coincidence interface of tetragonal WSi2(110) with N-terminated TiN(111), coincidence-site match of 4:9 surface cells, θ = 0.2°, TiN strain 1.2%, 0.4% / r2SCAN (remark: an idealized interface; a lower structure may exist) / d$_{min}$(Si-N) across the interface 1.70 Å / d$_{min}$(Si-Ti) across the interface 2.63 Å / d$_{min}$(W-N) across the interface 2.03 Å / d$_{min}$(W-Ti) across the interface 2.76 Å